Calculated properties

According to HSE06, SnCuMgLi [No. 216] has a calculated band gap of 0.00 eV. At the HSE06+D3 level, LuSbBr₆ [No. 5] shows a mean distance from the Br site to its 2 nearest neighbours of 2.780 Å. At the LDA level, Ca6Mg2O [Fm-3m] (remark: without LO-TO splitting) shows a highest zone-center phonon of 261 cm-1. At the optB86b-vdW level, SnSi₃ [No. 51] (under uniaxial strain of -1% in the [001] direction) shows a density of states within about 0.2 eV of the Fermi level of 0.110 states/eV per atom.